Task: estimate the rev-vdW-DF2//r²SCAN+rVV10 result for tetraisopropoxohafnium adsorbed on a-Al2O3 (7.2 OH/nm²) (2.22 nm² supercell) (remark: not checked against measurements; includes a surface proton's move; one patch of a glass that a learned potential made; the slab has a lower form).
Answer: molecular adsorption energy, E(surface + molecule) − E(surface) − E(molecule) -2.32 eV

Task: estimate the LAK on r²SCAN geometries result for an O atom (bonded to 3 In at 2.03 to 2.08 Å) in amorphous InZnO_x (In/Zn = 5/1) (quenched sample no. 1, free of defects) (remark: such values missed their lab check; a learned potential made the glass).
Answer: electric quadrupole coupling constant C_Q of the O-17 nucleus 4.47 MHz